Crystal; Case; Theory; Remark; Result
bare Ru(0001); "reaction Ru(tmm)(CO)3 → Ru(tmm)(CO)3* (between the inhibitors; Ru(tmm)(CO)3 = tricarbonyl(trimethylenemethane)ruthenium) at a full inhibitor layer of (3-aminopropyl)triethoxysilane (bound by APTES → SiC9H22NO3* + ½ H2; 1.3 per nm²), 1.57 nm² cell"; optB88-vdW//r2SCAN+rVV10; "not checked against measurements; the top may be a constrained point on the way into the layer"; "ΔETS (vs. separated reactants) -0.27 eV; activation energy from the adsorbed state 0.47 eV"
a-HfO2 slab with 6.7 surface OH per nm²; "reaction O-H* + Hf(NMe2)4 → O-Hf(NMe2)3* + HNMe2 (Hf(NMe2)4 = tetrakis(dimethylamido)hafnium) at a full inhibitor layer of (dimethylamino)dimethyl(3,3,3-trifluoropropyl)silane (bound by SiMe2(C2H4CF3)(NMe2) + H* → SiC5H10F3* + C2H7N; 1.7 per nm²), 1.19 nm² surface unit cell"; HSE06-D3(BJ)//r2SCAN+rVV10; "not checked against measurements; a surface atom is drawn up, over an unknown barrier; one patch of a glass that a learned potential made; the top may be a constrained point on the way into the layer"; "ΔETS (vs. separated reactants) 0.32 eV; shift of the transition-state energy by the inhibitor, inhibited less uninhibited surface, each at its best site 2.37 eV"
bare W(110); "reaction Hf(NMe2)4 → C8H23HfN4* + H* (by C-H scission; Hf(NMe2)4 = tetrakis(dimethylamido)hafnium) at a full inhibitor layer of butanethiol (bound by BuSH → C4H9S* + ½ H2; 6.1 per nm²), 1.48 nm² cell"; optB88-vdW//r2SCAN+rVV10; "not checked against measurements; from a constrained structure, not a true saddle"; "ΔETS (vs. separated reactants) 6.67 eV; activation energy from the adsorbed state 7.34 eV; shift of the transition-state energy by the inhibitor, inhibited less uninhibited surface, each at its best site 9.59 eV"
TiN(100) (clean surface); "reaction Ru(tmm)(CO)3 → Ru(tmm)(CO)2* + CO* (Ru(tmm)(CO)3 = tricarbonyl(trimethylenemethane)ruthenium) at a full inhibitor layer of 1-hexyne (bound by BuCCH → C6H9* + ½ H2; 5.6 per nm²), less one molecule per cell,, 1.78 nm² surface unit cell"; rev-vdW-DF2//r2SCAN+rVV10; "not checked against measurements; from a constrained structure, not a true saddle; the top may be a constrained point on the way into the layer"; "ΔETS (vs. separated reactants) 0.32 eV; shift of the transition-state energy by the inhibitor, inhibited less uninhibited surface, each at its best site 0.62 eV"
pristine Cu(111); "reaction CCTBA → Co2(CO)5(C6H10)* + CO* (CCTBA = dicobalt hexacarbonyl tert-butylacetylene) at a full inhibitor layer of aniline (bound by aniline → C6H6N* + ½ H2; 5.4 per nm²), less one molecule per cell,, 1.48 nm² surface unit cell"; r2SCAN+rVV10; "not checked against measurements; a higher saddle may lie on the way; a surface atom is drawn up, over an unknown barrier; an unconfirmed saddle"; "ΔETS (vs. separated reactants) 2.23 eV; activation energy from the adsorbed state 3.02 eV"